Within r2SCAN, orthorhombic Au4 Ba1 Si2 (Cmmm) is found to have an imaginary dielectric function ε_2 (interband only) at 0.5 eV of 32, an imaginary dielectric function ε_2 (interband only) at 0.75 eV of 21, an imaginary dielectric function ε_2 (interband only) at 1 eV of 15, an imaginary dielectric function ε_2 (interband only) at 1.25 eV of 14, an imaginary dielectric function ε_2 (interband only) at 1.5 eV of 16 and an imaginary dielectric function ε_2 (interband only) at 2 eV of 16.
Within r2SCAN, orthorhombic Pd2 Ti1 Zn1 (Pmmn) is found to have an imaginary dielectric function ε_2 (interband only) at 0.5 eV of 52, an imaginary dielectric function ε_2 (interband only) at 0.75 eV of 38, an imaginary dielectric function ε_2 (interband only) at 1 eV of 29, an imaginary dielectric function ε_2 (interband only) at 1.25 eV of 31, an imaginary dielectric function ε_2 (interband only) at 1.5 eV of 28 and an imaginary dielectric function ε_2 (interband only) at 2 eV of 22.
Within r2SCAN, tetragonal Ni3 Pd5 (P4/mmm) is found to have an imaginary dielectric function ε_2 (interband only) at 3 eV of 9.9 and an imaginary dielectric function ε_2 (interband only) at 5 eV of 4.9.
hexagonal Au15 Pt1 (P-6m2) was studied in r2SCAN, where its imaginary dielectric function ε_2 (interband only) at 3 eV equals 8.0 and its imaginary dielectric function ε_2 (interband only) at 5 eV equals 4.5.
Within r2SCAN, tetragonal Al4 Rh5 Ti1 (P4/mmm) is found to have an imaginary dielectric function ε_2 (interband only) at 0.5 eV of 49, an imaginary dielectric function ε_2 (interband only) at 0.75 eV of 37, an imaginary dielectric function ε_2 (interband only) at 1 eV of 41, an imaginary dielectric function ε_2 (interband only) at 1.25 eV of 22, an imaginary dielectric function ε_2 (interband only) at 1.5 eV of 20 and an imaginary dielectric function ε_2 (interband only) at 2 eV of 17.
Ti6Al2C (Fm-3m) was studied in r2SCAN, where its imaginary dielectric function ε_2 (interband only) at 0.5 eV equals 91, its imaginary dielectric function ε_2 (interband only) at 0.75 eV equals 43, its imaginary dielectric function ε_2 (interband only) at 1 eV equals 20, its imaginary dielectric function ε_2 (interband only) at 1.25 eV equals 20, its imaginary dielectric function ε_2 (interband only) at 1.5 eV equals 25 and its imaginary dielectric function ε_2 (interband only) at 2 eV equals 18.
monoclinic Ge2 P1 Se3 Y6 (C2/m) was studied in r2SCAN, where its imaginary dielectric function ε_2 (interband only) at 3 eV equals 7.8 and its imaginary dielectric function ε_2 (interband only) at 5 eV equals 7.5.
Within r2SCAN, tetragonal Cu1 Fe2 N1 Ni1 (P4/mmm) is found to have an imaginary dielectric function ε_2 (interband only) at 0.5 eV of 55, an imaginary dielectric function ε_2 (interband only) at 0.75 eV of 32, an imaginary dielectric function ε_2 (interband only) at 1 eV of 25, an imaginary dielectric function ε_2 (interband only) at 1.25 eV of 18, an imaginary dielectric function ε_2 (interband only) at 1.5 eV of 15 and an imaginary dielectric function ε_2 (interband only) at 2 eV of 15.
orthorhombic Ga1 Ni5 (Cmmm) was studied in r2SCAN, where its imaginary dielectric function ε_2 (interband only) at 0.5 eV equals 89, its imaginary dielectric function ε_2 (interband only) at 0.75 eV equals 69, its imaginary dielectric function ε_2 (interband only) at 1 eV equals 52, its imaginary dielectric function ε_2 (interband only) at 1.25 eV equals 39, its imaginary dielectric function ε_2 (interband only) at 1.5 eV equals 30 and its imaginary dielectric function ε_2 (interband only) at 2 eV equals 21.
Within r2SCAN+rVV10, tetragonal Ba2 La4 N2 Sb3 (I4/mmm) is found to have an imaginary dielectric function ε_2 (interband only) at 0.5 eV of 4.5, an imaginary dielectric function ε_2 (interband only) at 0.75 eV of 1.8, an imaginary dielectric function ε_2 (interband only) at 1 eV of 1.1, an imaginary dielectric function ε_2 (interband only) at 1.25 eV of 4.7, an imaginary dielectric function ε_2 (interband only) at 1.5 eV of 5.9 and an imaginary dielectric function ε_2 (interband only) at 2 eV of 5.4.
Within r2SCAN, tetragonal Ba1 In3 Pt1 (P4/nmm) is found to have an imaginary dielectric function ε_2 (interband only) at 0.5 eV of 44, an imaginary dielectric function ε_2 (interband only) at 0.75 eV of 37, an imaginary dielectric function ε_2 (interband only) at 1 eV of 25, an imaginary dielectric function ε_2 (interband only) at 1.25 eV of 25, an imaginary dielectric function ε_2 (interband only) at 1.5 eV of 35 and an imaginary dielectric function ε_2 (interband only) at 2 eV of 19.
Within r2SCAN, Cu7S4 (Pnma) is found to have an imaginary dielectric function ε_2 (interband only) at 3 eV of 9.8 and an imaginary dielectric function ε_2 (interband only) at 5 eV of 7.3.
tetragonal Cu2 Pd9 Sb1 (P4/mmm) was studied in r2SCAN, where its imaginary dielectric function ε_2 (interband only) at 0.5 eV equals 170, its imaginary dielectric function ε_2 (interband only) at 0.75 eV equals 87, its imaginary dielectric function ε_2 (interband only) at 1 eV equals 52, its imaginary dielectric function ε_2 (interband only) at 1.25 eV equals 37, its imaginary dielectric function ε_2 (interband only) at 1.5 eV equals 30 and its imaginary dielectric function ε_2 (interband only) at 2 eV equals 19.
orthorhombic Ag1 Ba1 In1 Sr1 (Amm2) was studied in r2SCAN, where its imaginary dielectric function ε_2 (interband only) at 0.5 eV equals 50, its imaginary dielectric function ε_2 (interband only) at 0.75 eV equals 31, its imaginary dielectric function ε_2 (interband only) at 1 eV equals 23, its imaginary dielectric function ε_2 (interband only) at 1.25 eV equals 17, its imaginary dielectric function ε_2 (interband only) at 1.5 eV equals 16 and its imaginary dielectric function ε_2 (interband only) at 2 eV equals 9.5.
cubic Pd3 Se4 Ti1 (P-43m) was studied in r2SCAN+rVV10, where its imaginary dielectric function ε_2 (interband only) at 0.5 eV equals 69, its imaginary dielectric function ε_2 (interband only) at 0.75 eV equals 22, its imaginary dielectric function ε_2 (interband only) at 1 eV equals 14, its imaginary dielectric function ε_2 (interband only) at 1.25 eV equals 18, its imaginary dielectric function ε_2 (interband only) at 1.5 eV equals 13 and its imaginary dielectric function ε_2 (interband only) at 2 eV equals 2.7.
La2Sn (I4/mmm) was studied in r2SCAN, where its imaginary dielectric function ε_2 (interband only) at 3 eV equals 17 and its imaginary dielectric function ε_2 (interband only) at 5 eV equals 5.7.